formula, symmetry, theory, result
monoclinic Al2Pt8Nb, "C2/m, No. 12", r2SCAN, spectral reflectance R(λ) at 450 nm 60 %; spectral reflectance R(λ) at 550 nm 60 %; spectral reflectance R(λ) at 633 nm 58 %; spectral reflectance R(λ) at 650 nm 57 %
orthorhombic InMnZnS4, "Imma, No. 74", r2SCAN, Fermi-level DOS projected onto Zn 3d orbitals (per eV per Zn atom) 0.006; Fermi-level DOS projected onto Mn 3d orbitals (per eV per Mn atom) 0.33; Fermi-level DOS projected onto In 5s orbitals (per eV per In atom) 0.001; Fermi-level DOS projected onto In 5p orbitals (per eV per In atom) 0.013; Fermi-level DOS projected onto S 3p orbitals (per eV per S atom) 0.18